DFT results

We ran r2SCAN on LuGa2 in Imma and found that its electrical resistivity at 300 K is 25 μΩ-cm. We ran r2SCAN on HoAuAl in Pnma, #62 and found that its electrical resistivity at 300 K is 41 μΩ-cm.